Simulation summary

We ran DFT-LDA on Cs$_{2}$BaSiO$_{4}$ [C2/m, no. 12] and found that its volume is 19.2 Å³/atom.

We ran hybrid DFT (HSE06) on MgNiTi$_{4}$O$_{10}$ [Pmma, no. 51] and found that its energy of formation is -2.95 eV/atom.

We ran DFT (r2SCAN) on the (01$\bar{1}$) surface plane of Y$_{12}$Nb$_{3}$MoO$_{27}$N [P1, no. 1] and found that its surface energy is 0.91 J/m2.

When HfTa$_{2}$C$_{3}$ [P$\bar{3}$m1, no. 164] is calculated with DFT (r2SCAN), the density is 13.85 g/cm³, the energy above competing phases is -2 meV/atom, the cohesive energy is 8.37 eV/atom and the states at Fermi level is 0.24 per eV per atom.

When the (110) surface plane of Nb$_{2}$Mo$_{3}$O$_{14}$ [Pm, no. 6] is calculated with DFT (r2SCAN) (remark: may be polar), the surface energy is 0.96 J/m2.

When Nb$_{6}$Ni$_{16}$Ge$_{3}$As$_{4}$ [R$\bar{3}$m, no. 166] is calculated with DFT (r2SCAN), the density is 9.02 g/cm³, the energy above competing phases is 73 meV/atom, the cohesive energy is 5.03 eV/atom and the states at Fermi level is 0.55 per eV per atom.

We ran DFT (r2SCAN) on NdIrIn [P$\bar{6}$2m, no. 189] and found that its volume is 22.5 Å³/atom.

We ran DFT (r2SCAN) on ZnCN$_{2}$ [I$\bar{4}$2d, no. 122] and found that its net moment is 0.00 μB/atom.

When ZrPtPb [F$\bar{4}$3m, no. 216] is calculated with r²SCAN+rVV10, the density is 12.25 g/cm³, the energy above competing phases is -71 meV/atom and the cohesive energy is 5.90 eV/atom.

When Ba8AcZn3Ta6O27 [P-31m] is calculated with DFT (r2SCAN), the bulk modulus is 156 GPa.

We ran DFT (r2SCAN) on Zr$_{2}$B$_{2}$C [R$\bar{3}$m, no. 166] and found that its shear modulus is 204 GPa and its Young's modulus is 474 GPa.

We ran r²SCAN+rVV10 on Ta$_{7}$InTe$_{2}$ [P4/mmm, no. 123] and found that its energy of formation is -0.11 eV/atom.